Calculated properties

Within PBE0-D3(BJ)//ωB97X-D3(BJ), the gas-phase ligand-exchange reaction SiH(CH2CH3)2(CH3) + Zn(C2H5)2 → SiH(CH2CH3)3 + Zn(C2H5)(CH3) (remark: not checked against measurements) is found to have a H(TS) − H(separated reactants) at 298 K on the singlet (S = 0) surface of 171.0 kJ/mol.

Within DFT-PBEsol, the band of the bend of SiH bonded to two N and O (the higher in wavenumber of 2 such; one mode per cell) at the reacting site after the step Hf-O-H* + SiH(NMe2)3 → Hf-O-SiH(NMe2)2* + HNMe2 (earlier: HfCl4 binds at O-H and loses Cl as HCl, then H2O replaces the grafted group's Cl with OH, releasing HCl (three times)) on (101)-oriented alpha-cristobalite SiO2 with 4.9 Q3 Si-OH surface sites per nm² (1.6 nm² cell) (remark: not checked against measurements; the product may have lower forms; rough, from few k-points) is found to have an IIR per cell (in-plane, x + y) of 44 km/mol.